Computed values

Compound; Space group; System; Functional; Remark; ω_max(Γ) [cm-1]
Hg₃MgS₂Te₂; R3m, No. 160; -; DFT-r2SCAN; without LO-TO splitting; 276
tantalum monosulfide (TaS); I4₁md, No. 109; -; DFT-r2SCAN; without LO-TO splitting; 392
AlOs₆Si; P4/mmm, No. 123; same cell size and shape as Ni₆AlSi; DFT-r2SCAN; without LO-TO splitting; 498
Cu₂SiS₃; Cmc2₁, No. 36; -2% (001) biaxial strain; DFT-r2SCAN; without LO-TO splitting; 572
TaCa₂CsO₅; Immm, No. 71; -; vdW-DF3-opt2; without LO-TO splitting; 713
GaBa₂O₃Br; P4/nmm, No. 129; same cell size and shape as Ba₂InO₃Br; DFT-PBEsol; without LO-TO splitting; 624
Ga₃InP₃Sb; R3m, No. 160; -; DFT-PBEsol; without LO-TO splitting; 358
Ti2FeIr2PtAl2; P-4m2; -; MACE-MPA-0 (machine-learned potential); without LO-TO splitting; 315
AuAlSnS4; I-4; -; SevenNet-l3i5 (machine-learned potential); without LO-TO splitting; 408
Ga₂SiS; I4̄2d, No. 122; +1% strain applied along the [100] axis; DFT-PBEsol; without LO-TO splitting; 400
HfTaWMo; Pm; -; DFT-PBEsol; without LO-TO splitting; 202
In₂CuSnAu₂; P4̄m2, No. 115; -; SevenNet-l3i5 (machine-learned potential); without LO-TO splitting; 131